{"formula": "Ti3Mo", "sg": "Immm", "case": "(001) surface", "xc": "r2SCAN meta-GGA", "surface energy [J/m²]": 2.25}
{"formula": "Ba3Nb2O7", "sg": "I4/mmm", "case": "(001) face", "xc": "r2SCAN meta-GGA", "surface energy [J/m²]": 0.51}
{"formula": "Ti2NbC2N", "sg": "Immm", "case": "(130) surface", "xc": "r2SCAN meta-GGA", "surface energy [J/m²]": 1.67}
{"formula": "Ca3LaTi4N8", "sg": "Cmm2", "case": "(100) surface", "xc": "r2SCAN meta-GGA", "surface energy [J/m²]": 1.28}